Calculated properties

CrB-type tantalum monoboride, face: (0 1 0) / DFT (r2SCAN) / relative area of the {010} form in the equilibrium morphology: 11 %